Simulation summary

According to HSE06, monoclinic Zn₃LiCsO₄ (space group No. 8) has a theoretical least direct gap of 3.52 eV, a theoretical band gap with spin-orbit coupling of 3.52 eV, a density of 5.57 g/cm³ and an energy above competing phases of 32 meV/atom.
At the HSE06 level, CaMgS2 (space group R-3m) shows a theoretical least direct gap of 4.68 eV, a density of 2.63 g/cm³ and an energy above competing phases of 30 meV/atom.